DFT results

Within DFT (PBE), a Ga_Si center (site 4 of 4) in HfSi₂N₄ (Pm) (12.5% Ga-doped) is found to have a net spin moment of the cell of 0.987 μB and a largest spin moment on one atom of 0.223 μB.
A neutral Tiᵢ center in BaPbTi₂O₆ (I4mm) (calculated in a cell of 30 atoms) was studied in DFT (PBEsol) (remark: doubtful: the moment doesn't fit the electron count, so bands are partly filled on this k-mesh), where its calculated widest gap near the Fermi level equals 1.136 eV and its calculated gap between filled and empty levels equals 0.000 eV.
IrNiGe₂ (Pmn2₁) was studied in SevenNet-l3i5 (machine-learned potential), where its shear modulus (Hill average) equals 38.78 GPa and its Young's modulus (Hill average) equals 107.2 GPa.
the CsBSe₃ (001) surface (P2₁/c) (12.2 Å thick film) was studied in DFT (PBE), where its electron affinity equals 2.94 eV.
α-MoSi₂ (I4/mmm) was studied in DFT-LDA (remark: doubtful: it includes the strain energy of another functional's geometry), where its formation energy equals -0.59 eV per atom. When it is measured, the formation enthalpy is -131.5 kJ/mol (tetragonal).
Within DFT-LDA, a neutral Ge-on-S antisite in Ge2STe (Pm) (32-atom cell) is found to have a calculated gap between filled and empty levels of 0.000 eV.
Within vdW-DF-cx, W₂CrMoO₁₂ (Imm2) is found to have a volume of 13.8 Å³ per atom.
Within r²SCAN+rVV10, a 2D sheet of GeBiSbTe₄ (R3m) (1-layer) (remark: doubtful) is found to have an electron affinity of 4.74 eV.